DFT results

r2SCAN run on Y2Ru2Rh6Ge12N (Cmm2), no spin finished: density = 8.00 g/cm³, cohesive energy = 5.05 eV/atom, states at Fermi level = 0.239 per eV per atom
r2SCAN run on Ni3Sn (Pmmn, #59) finished: formation energy = -0.12 eV/atom; vs measured: Ni3Sn (LT, P63/mmc): formation enthalpy = -0.243 eV/atom (298 K)
r2SCAN run on BaAu4Al4 (I4/m, #87) finished: net magnetic moment = 0.00 μB/atom
PBEsol run on Ni3B(110) surface (Pnma, #62), spin-unpolarized finished: surface energy = 2.70 J/m2
the study of doping limits (r²SCAN, against HSE06's band edges) run on AgMnO4 (P21/c, #14) finished: n-type doping limit below the conduction-band bottom = -0.75 eV, lower doping limit = -0.75 eV
r²SCAN+rVV10 run on ZrNi3Ge2(11-3) surface (C2/m, #12), spin-unpolarized finished: surface energy = 1.86 J/m2
the study of a defect (r²SCAN, against HSE06's band edges) run on AlF3 (Cmcm), interstitial Si finished: defect's formation energy in mid-gap, under the growth that favours it = 3.68 eV, interstitial's formation energy in mid-gap, from its element = 3.68 eV
r2SCAN run on Pt4Si (P4/nmm) finished: bulk modulus = 242 GPa
r²SCAN+rVV10 run on LiGe3Te4 (Cmmm, #65) finished: density = 6.06 g/cm³, energy above competing phases = 57 meV/atom, cohesive energy = 3.20 eV/atom, states at Fermi level = 0.44 per eV per atom
RPBE run on Pd2CdIn2 (P-3m1), (01-11) surface finished: adsorption energy of H by RPBE = 0.00 eV
r2SCAN run on Y4GaN3 (P63/mmc, #194) finished: density = 5.64 g/cm³, energy above competing phases = 83 meV/atom, cohesive energy = 5.79 eV/atom, states at Fermi level = 0.23 per eV per atom
r²SCAN+rVV10 run on BeCdSi2P4 (I-4) finished: shear modulus = 56 GPa, Young's modulus = 139 GPa
the study of a defect (r²SCAN, along one configuration coordinate) run on Cu2GeTeS2 (Imm2, #44), vanadium-for-Cu substitution finished: width of the defect's emission band at half its height, at 300 K = 0.19 eV, defect's Huang-Rhys factor = 4.1
the study of adsorption in HSE06+D4 (starting from r²SCAN+rVV10's structures) run on MgAl2SiN4(110) surface (Pmn21, #31), slab: large finished: adsorption energy of CO by HSE06+D4 = -1.56 eV
r2SCAN run on VRuP (Pnma, #62) finished: net magnetic moment = 0.00 μB/atom
r2SCAN run on Ti2MoB2(201) surface (P4/mbm, #127) finished: surface energy = 2.85 J/m2